[r2SCAN+rVV10] amorphous Si3N4 with 4.3 NH2 and 4.3 NH per nm², etch step (*N)SiF3 + HF(g) → *NH + SiF4(g) (HF breaking the last Si-N back bond, with a neighbouring group of the surface as the proton's relay; once the site has reacted with 2 HF), at the Si that starts bonded to F at 1.57, F at 1.58, F at 1.59 and N at 1.68 Å, whose 1.68 Å bond breaks, 1.16 nm² cell (remark: its edge-sharing tetrahedra may be unusually reactive; one patch of a glass that a learned potential made; one site of one small amorphous model; the reference surface relaxed to a lower form; the surface is metastable, as it has a lower form): ΔZPE of reaction (isolated reactants to isolated products) = 0.08 eV
[r2SCAN+rVV10] amorphous Si2N2O surface bearing 1.7 NH2 groups, 3.4 OH groups and 3.4 NH groups per square nanometer, etch step (*O)SiF3 + HF(g) → *OH + SiF4(g) (HF breaking the last Si-O back bond, with a neighbouring group of the surface as the proton's relay; once the site has reacted with 2 HF; the site also has a dative bond to *NH2), reactive Si, pre-reaction bond lengths F 1.64, F 1.64, F 1.67, N 1.74, O 1.77 Å, 1.77 Å bond broken, 1.18 nm² supercell (remark: its edge-sharing tetrahedra may be unusually reactive; one patch of a glass that a learned potential made; one site of one small amorphous model; other bonds change too; the reference surface relaxed to a lower form; the surface is metastable, as it has a lower form): ΔZPE of reaction (isolated reactants to isolated products) = 0.01 eV